Simulation summary

[r2SCAN+rVV10] C₄H₄Ag₂O₄S (P2₁/c): formation energy = -0.52 eV/atom
[DFT (r2SCAN)] NbAu2Zn (P4/mmm): formation energy = -0.19 eV/atom
[DFT (r2SCAN)] HfTi3Se (Pnma): electrons per atom (filled shells, Hf 5d) = 3.1, band centre from the Fermi level (filled shells, Hf 5d) = -1.54 eV, electrons per atom (filled shells, Ti 3d) = 3.0, band centre from the Fermi level (filled shells, Ti 3d) = -1.28 eV, electrons per atom (filled shells, Se 4p) = 4.5, band centre from the Fermi level (filled shells, Se 4p) = -5.96 eV
[r2SCAN+rVV10] La₂AgSnSe₅ (Cmc2₁): volume = 25.6 Å³/atom